Q: What does AFQMC on cohesion (with the RPA's size correction) give for Al₂SiTe (I-42d, No. 122)?
A: The AFQMC atomization energy per atom is 3.79 eV per atom and the relative correlation contribution to the cohesive energy is 38.9 %.

Q: What does DFT-r2SCAN give for Al₄CoGd(010) surface (Cmcm, No. 63)?
A: The vacuum work function is 4.2 eV.

Task: estimate the the RPA on formation and cohesion (on r2SCAN's orbitals) result for tungsten aluminum boride MAB phase.
Answer: E_coh (RPA) 6.05 eV per atom and ΔEf^RPA -0.31 eV per atom

Q: What does DFT-r2SCAN give for MnPd₂(210) surface (Pnma, No. 62)?
A: The specific surface energy is 1.5 J/m2.

Q: What does DFT-r2SCAN give for the (112) surface of YMn2GeC (Cmcm)?
A: The vacuum work function is 4.1 eV.

Task: estimate the DFT-r2SCAN result for antiperovskite manganese nickel nitride.
Answer: magnetic moment per atom 0.0 μ_B/atom

Task: estimate the G0W0 from r2SCAN, before the exciton result for SrGa4Se7 (Pmn21).
Answer: calculated G0W0 band gap without excitonic effects 3.26 eV

Task: estimate the r2SCAN+DMFT on the frontier bands at 600 K, paramagnetic result for KCrS2 (R-3m).
Answer: paramagnetic band gap from DMFT on the frontier bands 3.3 eV and long-lived μ_loc (DMFT, frontier bands) 3 Bohr magnetons

Task: estimate the r2SCAN+DMFT at 600 K with a fixed double counting, paramagnetic result for CaCoRu2B2 (Cmmm) (double counting: fixed, kelvin: 600).
Answer: paramagnetic DMFT band gap 0.0 eV

Q: What does DFT-r2SCAN give for CMn₃Zn (Pm-3m, No. 221)?
A: The density ρ is 6.43 g/cm^3, the E_compound − E_competing phases is -26 meV per atom, the cohesive energy is 3.87 eV per atom and the DOS at the Fermi level is 0.38 per eV per atom.

Q: What does DFT-r2SCAN give for GaOZr₃(130) surface (Cmcm, No. 63)?
A: The specific surface energy is 1.6 J/m2.

Task: estimate the r2SCAN+rVV10 result for MgRuSn₄(001) surface (I4/mcm, No. 140).
Answer: vacuum work function 3.7 eV

Task: estimate the DFT-r2SCAN result for YNi2Ge2 (I4/mmm).
Answer: density ρ 7.34 g/cm^3, E_compound − E_competing phases -44 meV per atom, cohesive energy 4.95 eV per atom and DOS at the Fermi level 0.61 per eV per atom

Q: What does derived from the RPA on a second structure type (on r2SCAN's orbitals) give for NaCdAs (P4/nmm)?
A: The absolute RPA energy difference from the half-Heusler structure is 33 meV per atom.

Q: What does r2SCAN+rVV10 give for Sr(SH)I (P21/m)?
A: The bulk modulus B0 is 26 GPa.

Q: What does DFT-r2SCAN give for RuTa₂V (Fm-3m, No. 225)?
A: The magnetic moment per atom is 0.2 μ_B/atom.